DFT results

Task: estimate the rigid-ion Morse (force field) result for TiSnSi<sub>2</sub>O<sub>8</sub> (Pmmm).
Answer: polycrystalline shear modulus in the Voigt-Reuss-Hill approximation 118.5 GPa, VRH Young's modulus 308.9 GPa, Poisson's ratio (Hill) 0.303, isotropic aggregate V<sub>P</sub> 9.190 km/s, isotropic aggregate V<sub>S</sub> 4.883 km/s and Debye characteristic temperature from elastic data 760.0 K

Q: What does MACE-MPA-0+D3(BJ) (machine-learned potential) give for zinc-blende CdTe (F-43m)?
A: The polycrystalline shear modulus in the Voigt-Reuss-Hill approximation is 10.53 GPa, the VRH Young's modulus is 28.93 GPa, the C<sub>11</sub> is 44.88 GPa, the C<sub>12</sub> is 34.85 GPa, the C<sub>44</sub> is 17.22 GPa and the Poisson's ratio (Hill) is 0.374.
Measurements on CdTe (F-43m) find a shear modulus of 14.2 GPa, a Young's modulus of 37 GPa (zincblende), a C11 of 53.3 GPa (zinc blende), a C12 of 36.81 GPa (zincblende, 298 K), a C44 of 20.18 GPa (293 K) and a Poisson's ratio of 0.41 (zincblende).

Q: What does PET-MAD-S 1.6 (machine-learned potential) give for the titanium niobium vanadium silicide Ti<sub>2</sub>NbVSi<sub>8</sub> (C222)?
A: The polycrystalline shear modulus in the Voigt-Reuss-Hill approximation is 128.2 GPa, the VRH Young's modulus is 298.5 GPa, the Poisson's ratio (Hill) is 0.164, the isotropic aggregate V<sub>P</sub> is 8.234 km/s, the isotropic aggregate V<sub>S</sub> is 5.219 km/s and the Debye characteristic temperature from elastic data is 715.1 K.

Task: estimate the PET-OMAD-S (machine-learned potential) result for Mg2CuPAs (P3m1).
Answer: polycrystalline shear modulus in the Voigt-Reuss-Hill approximation 22.64 GPa, VRH Young's modulus 60.93 GPa, C<sub>11</sub> 102.3 GPa, C<sub>12</sub> 56.44 GPa, C<sub>13</sub> 45.45 GPa and C<sub>33</sub> 94.67 GPa

Task: estimate the optB88-vdW result for SiSSe (P3m1).
Answer: polycrystalline shear modulus in the Voigt-Reuss-Hill approximation 27.79 GPa, VRH Young's modulus 68.65 GPa, C<sub>11</sub> 166.8 GPa, C<sub>12</sub> 41.45 GPa and C<sub>13</sub> 10.72 GPa

Q: What does MACE-MPA-0 (machine-learned potential) give for the Fe-Ir-Pt-Ni compound Fe<sub>4</sub>Ir<sub>2</sub>PtNi (C2/m)?
A: The polycrystalline shear modulus in the Voigt-Reuss-Hill approximation is 93.64 GPa, the VRH Young's modulus is 241.7 GPa, the Poisson's ratio (Hill) is 0.291, the isotropic aggregate V<sub>P</sub> is 4.825 km/s, the isotropic aggregate V<sub>S</sub> is 2.621 km/s and the Debye characteristic temperature from elastic data is 369.1 K.

Q: What does MACE-MPA-0 (machine-learned potential) give for RuGe (Pm-3m) (on the lattice of RuSi)?
A: The polycrystalline shear modulus in the Voigt-Reuss-Hill approximation is 141.7 GPa, the VRH Young's modulus is 377.8 GPa, the C<sub>11</sub> is 624.2 GPa, the C<sub>12</sub> is 252.4 GPa, the C<sub>44</sub> is 118.1 GPa and the Poisson's ratio (Hill) is 0.333.

Q: What does PET-OMat-S (machine-learned potential) give for the Mn-Fe compound MnFe<sub>3</sub> (C2/m)?
A: The polycrystalline shear modulus in the Voigt-Reuss-Hill approximation is 64.13 GPa, the VRH Young's modulus is 148.5 GPa, the Poisson's ratio (Hill) is 0.158, the isotropic aggregate V<sub>P</sub> is 4.336 km/s, the isotropic aggregate V<sub>S</sub> is 2.764 km/s and the Debye characteristic temperature from elastic data is 406.7 K.

Q: What does PET-OMat-S (machine-learned potential) give for the zirconium titanium palladium silicide ZrTi<sub>2</sub>PdSi<sub>4</sub> (Pm)?
A: The polycrystalline shear modulus in the Voigt-Reuss-Hill approximation is 58.14 GPa and the VRH Young's modulus is 150.6 GPa.

Task: estimate the PET-OMat-S (machine-learned potential) result for Ga<sub>2</sub>PSb (P-4m2).
Answer: polycrystalline shear modulus in the Voigt-Reuss-Hill approximation 36.27 GPa, VRH Young's modulus 89.46 GPa, C<sub>11</sub> 115.5 GPa, C<sub>12</sub> 17.14 GPa, C<sub>13</sub> 36.80 GPa and C<sub>33</sub> 90.55 GPa

Q: What does DFT-LDA give for AlBN<sub>2</sub> (P3m1)?
A: The polycrystalline shear modulus in the Voigt-Reuss-Hill approximation is 159.9 GPa, the VRH Young's modulus is 399.7 GPa, the C<sub>11</sub> is 482.0 GPa, the C<sub>12</sub> is 159.0 GPa and the C<sub>13</sub> is 113.6 GPa.

Task: estimate the DFT (r2SCAN) result for silver chromium disulfide (AgCrS<sub>2</sub>) (R3m).
Answer: polycrystalline shear modulus in the Voigt-Reuss-Hill approximation 32.85 GPa, VRH Young's modulus 87.45 GPa, C<sub>11</sub> 131.7 GPa, C<sub>12</sub> 49.56 GPa, C<sub>13</sub> 61.82 GPa and C<sub>33</sub> 179.8 GPa

Task: estimate the MACE-MPA-0 (machine-learned potential) result for SnSi5C6 (P3m1).
Answer: polycrystalline shear modulus in the Voigt-Reuss-Hill approximation 131.2 GPa, VRH Young's modulus 322.0 GPa, C<sub>11</sub> 389.4 GPa, C<sub>12</sub> 116.3 GPa, C<sub>13</sub> 77.35 GPa and C<sub>33</sub> 445.7 GPa

Task: estimate the GFN1-xTB (tight binding) result for gallium arsenide (GaAs) (P6<sub>3</sub>/mmc).
Answer: polycrystalline shear modulus in the Voigt-Reuss-Hill approximation 15.54 GPa, VRH Young's modulus 43.18 GPa and energy relative to zinc blende 256.0 meV/atom
Measurements on GaAs (F-43m) find a shear modulus of 48.7 GPa. Measurements on GaAs (zincblende, F-43m) find a Young's modulus of 120 GPa.

Q: What does SevenNet-0 (machine-learned potential) give for Mn2SnTiO6 (R3)?
A: The polycrystalline shear modulus in the Voigt-Reuss-Hill approximation is 44.01 GPa, the VRH Young's modulus is 119.5 GPa, the C<sub>11</sub> is 232.7 GPa, the C<sub>12</sub> is 129.4 GPa, the C<sub>13</sub> is 93.22 GPa and the C<sub>33</sub> is 179.6 GPa.

Task: estimate the MACE-MPA-0 (machine-learned potential) result for Co<sub>2</sub>NI (P3m1).
Answer: polycrystalline shear modulus in the Voigt-Reuss-Hill approximation 18.44 GPa, VRH Young's modulus 49.32 GPa, C<sub>11</sub> 87.22 GPa, C<sub>12</sub> 60.09 GPa, C<sub>13</sub> 26.57 GPa and C<sub>33</sub> 69.05 GPa

Task: estimate the SevenNet-0+D3(BJ) (machine-learned potential) result for Sc2I3Br3 (R3).
Answer: polycrystalline shear modulus in the Voigt-Reuss-Hill approximation 6.43 GPa, VRH Young's modulus 16.21 GPa, C<sub>11</sub> 30.92 GPa, C<sub>12</sub> 8.99 GPa, C<sub>13</sub> 3.34 GPa and C<sub>33</sub> 15.89 GPa

Q: What does Stillinger-Weber (force field) give for Zn2SeTe (P3m1)?
A: The polycrystalline shear modulus in the Voigt-Reuss-Hill approximation is 32.70 GPa, the VRH Young's modulus is 86.09 GPa, the C<sub>11</sub> is 132.2 GPa, the C<sub>12</sub> is 63.22 GPa, the C<sub>13</sub> is 49.12 GPa and the C<sub>33</sub> is 118.7 GPa.

Task: estimate the SevenNet-0 (machine-learned potential) result for the gold copper antimonide Au<sub>3</sub>Cu<sub>5</sub>Sb<sub>8</sub> (P-3m1).
Answer: polycrystalline shear modulus in the Voigt-Reuss-Hill approximation 11.90 GPa, VRH Young's modulus 34.07 GPa, C<sub>11</sub> 100.8 GPa, C<sub>12</sub> 79.74 GPa, C<sub>13</sub> 69.94 GPa and C<sub>33</sub> 100.8 GPa

Task: estimate the SevenNet-0+D3(BJ) (machine-learned potential) result for the magnesium hafnium oxide MgHf<sub>2</sub>O<sub>5</sub> (Cmcm).
Answer: polycrystalline shear modulus in the Voigt-Reuss-Hill approximation 59.16 GPa, VRH Young's modulus 156.2 GPa, Poisson's ratio (Hill) 0.320, isotropic aggregate V<sub>P</sub> 5.567 km/s, isotropic aggregate V<sub>S</sub> 2.863 km/s and Debye characteristic temperature from elastic data 403.2 K

Task: estimate the EAM (force field) result for AlAgCu2 (P-3m1).
Answer: polycrystalline shear modulus in the Voigt-Reuss-Hill approximation 24.98 GPa, VRH Young's modulus 69.06 GPa, C<sub>11</sub> 157.2 GPa, C<sub>12</sub> 102.9 GPa, C<sub>13</sub> 70.52 GPa and C<sub>33</sub> 110.6 GPa

Task: estimate the DFT (PBEsol) result for SnSiO<sub>4</sub> (F-43m).
Answer: polycrystalline shear modulus in the Voigt-Reuss-Hill approximation 22.70 GPa, VRH Young's modulus 63.68 GPa, C<sub>11</sub> 124.3 GPa, C<sub>12</sub> 101.9 GPa and C<sub>44</sub> 36.28 GPa

Task: estimate the SevenNet-0 (machine-learned potential) result for GaAlNP (Pmm2).
Answer: polycrystalline shear modulus in the Voigt-Reuss-Hill approximation 35.95 GPa, VRH Young's modulus 94.74 GPa, Poisson's ratio (Hill) 0.318, Vickers hardness H<sub>V</sub> from an empirical formula 5.428 GPa, isotropic aggregate V<sub>P</sub> 5.998 km/s and isotropic aggregate V<sub>S</sub> 3.100 km/s

Q: What does DFT (PBEsol) give for Hg<sub>3</sub>SeTe<sub>2</sub> (Imm2)?
A: The polycrystalline shear modulus in the Voigt-Reuss-Hill approximation is 14.20 GPa, the VRH Young's modulus is 38.52 GPa, the Poisson's ratio (Hill) is 0.356, the isotropic aggregate V<sub>P</sub> is 2.833 km/s, the isotropic aggregate V<sub>S</sub> is 1.338 km/s and the Debye characteristic temperature from elastic data is 140.2 K.